According to r²SCAN, polar orthorhombic (Pca21) Hf0.75Zr0.25O2 with Gd on 12.5% of the cation sites and compensating vacancies on 3.12% of the O sites (stress-free, one quasi-random Hf21Zr7Gd4O62 cell) (remark: not checked against measurements) has a Hill average of the bulk modulus, KH of 202 GPa and an arithmetic mean of the Voigt and Reuss shear moduli of 90 GPa.

At the HSE06 level, HfO2 (orthorhombic, Pca21, polar) with 3.12% of the anions replaced by S (stress-free, Hf32O62S2 cell) (remark: not checked against measurements) shows a Hill average of the bulk modulus, KH of 211 GPa and an arithmetic mean of the Voigt and Reuss shear moduli of 111 GPa.

At the r²SCAN level, cation–anion codoped Pca2₁ Hf0.5Zr0.5O2 (Gd on 12.5% of cation sites, F on 6.25% of anion sites) (stress-free, one quasi-random Hf14Zr14Gd4O60F4 cell) (remark: not checked against measurements) shows a Hill average of the bulk modulus, KH of 203 GPa and an arithmetic mean of the Voigt and Reuss shear moduli of 100 GPa.

According to HSE06, polar orthorhombic (Pca21) Hf0.5Zr0.5O2 with La on 3.12% of the cation sites and H on 1.56% of the anion sites (stress-free, one quasi-random Zr16Hf15LaO63H cell) (remark: not checked against measurements) has a Hill average of the bulk modulus, KH of 208 GPa and an arithmetic mean of the Voigt and Reuss shear moduli of 109 GPa.

At the r2SCAN+rVV10 level, cation–anion codoped Pca2₁ HfO2 (V on 12.5% of cation sites, N on 6.25% of anion sites) (stress-free, one quasi-random Hf28V4O60N4 cell) (remark: not checked against measurements) shows a Hill average of the bulk modulus, KH of 180 GPa and an arithmetic mean of the Voigt and Reuss shear moduli of 87 GPa.

According to r2SCAN+rVV10, P42/nmc-phase ZrO2 whose cation sites are 6.25% Sc and whose anion sites are 3.12% Cl (stress-free, one quasi-random Zr30Sc2O62Cl2 cell) (remark: not checked against measurements; the tetragonal cell is distorted, and is tetragonal only on average) has a Hill average of the bulk modulus, KH of 177 GPa and an arithmetic mean of the Voigt and Reuss shear moduli of 55 GPa.

At the PBEsol level, Hf0.5Zr0.5O2 (orthorhombic, Pca21, polar) with 1.56% of the anions replaced by Se (stress-free, one quasi-random Hf16Zr16O63Se cell) (remark: not checked against measurements) shows a Hill average of the bulk modulus, KH of 209 GPa and an arithmetic mean of the Voigt and Reuss shear moduli of 102 GPa.

According to PBEsol, charge-compensated Y/Ge co-doped polar orthorhombic HfO2 (Pca2_1) with Y on 12.5% and Ge on 6.25% of cation sites and vacancies on 3.12% of O sites (stress-free, one quasi-random Hf26Y4Ge2O62 cell) (remark: not checked against measurements) has a Hill average of the bulk modulus, KH of 187 GPa and an arithmetic mean of the Voigt and Reuss shear moduli of 83 GPa.

At the r2SCAN+rVV10 level, gallium and vanadium co-doped ZrO2, monoclinic P21/c polymorph, 3.12% and 3.12% of cation sites respectively (stress-free, one quasi-random Zr30GaVO64 cell) (remark: not checked against measurements) shows a Hill average of the bulk modulus, KH of 190 GPa and an arithmetic mean of the Voigt and Reuss shear moduli of 82 GPa.

According to HSE06, cation–anion codoped Pca2₁ ZrO2 (Y on 3.12% of cation sites, H on 1.56% of anion sites) (stress-free, one quasi-random Zr31YO63H cell) (remark: not checked against measurements) has a Hill average of the bulk modulus, KH of 207 GPa and an arithmetic mean of the Voigt and Reuss shear moduli of 106 GPa.

According to LDA, polar orthorhombic (Pca21) HfO2 with Ca on 3.12% of the cation sites and Mo on 3.12% of the cation sites (stress-free, one quasi-random Hf30CaMoO64 cell) (remark: not checked against measurements) has a Hill average of the bulk modulus, KH of 226 GPa and an arithmetic mean of the Voigt and Reuss shear moduli of 115 GPa.

At the HSE06 level, Mg/Ta co-substituted Pca2₁ Hf0.5Zr0.5O2 (Mg on 3.12% of cation sites, Ta on 6.25% of cation sites) (stress-free, one quasi-random Zr15Hf14Ta2MgO64 cell) (remark: not checked against measurements) shows a Hill average of the bulk modulus, KH of 206 GPa and an arithmetic mean of the Voigt and Reuss shear moduli of 110 GPa.

At the r²SCAN level, ZrO2:Tb (Pca2₁, 18.8% cation-site substitution, 4.69% of O sites vacant for charge balance) (stress-free, one quasi-random Zr26Tb6O61 cell) (remark: not checked against measurements; the polar phase is strongly distorted; a more distorted form of the stress-free polar phase is lower) shows a Hill average of the bulk modulus, KH of 189 GPa and an arithmetic mean of the Voigt and Reuss shear moduli of 79 GPa.

According to HSE06, HfO2 (orthorhombic, Pca21, polar) with 1.56% of the anions replaced by S (stress-free, Hf32O63S cell) (remark: not checked against measurements) has a Hill average of the bulk modulus, KH of 214 GPa and an arithmetic mean of the Voigt and Reuss shear moduli of 115 GPa.

At the HSE06 level, cation–anion codoped Pca2₁ Hf0.5Zr0.5O2 (Sc on 6.25% of cation sites, H on 3.12% of anion sites) (stress-free, one quasi-random Hf15Zr15Sc2O62H2 cell) (remark: not checked against measurements) shows a Hill average of the bulk modulus, KH of 210 GPa and an arithmetic mean of the Voigt and Reuss shear moduli of 110 GPa.

According to r2SCAN+rVV10, monoclinic (P21/c) ZrO2 with Sr on 3.12% of the cation sites, compensating vacancies on 1.56% of the O sites and uncompensated vacancies on 1.56% of the O sites (stress-free, one quasi-random Zr31SrO62 cell) (remark: not checked against measurements) has a Hill average of the bulk modulus, KH of 157 GPa and an arithmetic mean of the Voigt and Reuss shear moduli of 87 GPa.

According to r2SCAN+rVV10, t-phase HfO2 (P42/nmc) with 6.25% Na (cation-site basis) and 4.69% compensating O vacancies (O-site basis) (stress-free, one quasi-random Hf30Na2O61 cell) (remark: not checked against measurements; the tetragonal cell is distorted, and is tetragonal only on average) has a Hill average of the bulk modulus, KH of 210 GPa and an arithmetic mean of the Voigt and Reuss shear moduli of 82 GPa.

According to LDA, La/V co-substituted Pca2₁ HfO2 (La on 6.25% of cation sites, V on 6.25% of cation sites) (stress-free, one quasi-random Hf28La2V2O64 cell) (remark: not checked against measurements; uncertain, as one strain is very soft) has a Hill average of the bulk modulus, KH of 200 GPa and an arithmetic mean of the Voigt and Reuss shear moduli of 91 GPa.

According to HSE06, polar orthorhombic (Pca21) ZrO2 with Al on 12.5% of the cation sites and compensating vacancies on 3.12% of the O sites, with the dopants filling adjacent cation planes in turn, normal to the polar phase's c axis (stress-free, Zr28Al4O62 cell) (remark: not checked against measurements; the polar phase is strongly distorted; uncertain, as one strain is very soft) has a Hill average of the bulk modulus, KH of 140 GPa and an arithmetic mean of the Voigt and Reuss shear moduli of 45 GPa.